DFT results

[r2SCAN+D3(BJ)] 1T-HfTe₂ (remark: doubtful): density of states within about 0.4 eV of the Fermi level = 0.179 states/eV per atom
[DFT-r2SCAN] AgSn₄ [C2/m, No. 12], neutral Sn-site vacancy (V_{Sn}), 30 atoms per supercell: density of states within about 0.4 eV of the Fermi level = 0.415 states/eV per atom
[HSE12s] Sb3AsTe3 [C2/m], neutral Te vacancy (site 1 of 3), 42-atom cell: density of states within about 0.4 eV of the Fermi level = 0.174 states/eV per atom
[DFT (LDA)] Ni₅InTe [P4/mmm, No. 123]: density of states within about 0.4 eV of the Fermi level = 0.640 states/eV per atom
[DFT-PBEsol] CaTi₂IrO₈ [Cmmm, No. 65], neutral O-site vacancy (V_{O}) (next to 2 Ti), 24 atoms per supercell: density of states within about 0.4 eV of the Fermi level = 0.402 states/eV per atom
[optPBE-vdW] HfNi6Ga6 [C2/m], Ge substituting for Ga (site 3 of 3), 1 in 12: density of states within about 0.4 eV of the Fermi level = 0.615 states/eV per atom
[DFT-HSE06] Co2Pt3Ni [P4/mmm], Fe substituting for Co (site 1 of 3), 25% Fe: density of states within about 0.4 eV of the Fermi level = 0.378 states/eV per atom, spin polarisation near the Fermi level = -44.92 %, net spin moment of the cell = 14.82 μB, largest spin moment on one atom = 3.555 μB
[DFT-PBEsol] rock-salt CrN [Fm-3m], Al substituting for Cr, 25% Al (remark: not the ground state): density of states within about 0.4 eV of the Fermi level = 0.710 states/eV per atom, spin polarisation near the Fermi level = 70.45 %, net spin moment of the cell = 7.535 μB, largest spin moment on one atom = 2.190 μB